Calculated properties

[r2SCAN+rVV10] wurtzite Al0.75Sc0.25N alloyed with La at 8.33% of the cation sites, biaxially strained (-1%) (0001) film, single Al32Sc12La4N48 SQS, coherent polarization reversal through the layered hexagonal phase: mean anion displacement relative to the cations = 1.163 Å, average dynamical charge per anion along the switching path = -2.95 e
[r2SCAN+rVV10] polar orthorhombic (Pca21) Hf0.5Zr0.5O2 with Ca on 3.12% of the cation sites and compensating vacancies on 1.56% of the O sites, film orientation (001), biaxial strain +2%, one Zr16Hf15CaO63 SQS, switching path: uniform, via Pbcm, oxygen through the cation planes: mean anion displacement relative to the cations = 0.728 Å, average dynamical charge per anion along the switching path = -2.07 e
[r2SCAN+rVV10] wurtzite AlN with In on 16.7% of the cation sites, (0001) film at -2% biaxial strain, one quasi-random Al40In8N48 cell, uniform polarization reversal through the layered hexagonal structure: mean anion displacement relative to the cations = 1.291 Å, average dynamical charge per anion along the switching path = -2.92 e
[r2SCAN+rVV10] polar orthorhombic (Pca21) HfO2 with Ba on 3.12% of the cation sites and compensating vacancies on 1.56% of the O sites, (111) epitaxial film, biaxial strain of +3%, alloy modelled by one Hf31BaO63 SQS, spatially uniform switching where the spacer layers turn polar and the polar layers turn into spacers: mean anion displacement relative to the cations = 0.467 Å, average dynamical charge per anion along the switching path = -1.92 e
[r2SCAN+rVV10] polar orthorhombic (Pca21) Hf0.5Zr0.5O2 with Sc on 6.25% of the cation sites and compensating vacancies on 1.56% of the O sites, film orientation (111), biaxial strain -1%, one Hf15Zr15Sc2O63 SQS, switching path: uniform, via Pbcm, oxygen through the cation planes: mean anion displacement relative to the cations = 0.688 Å, average dynamical charge per anion along the switching path = -2.02 e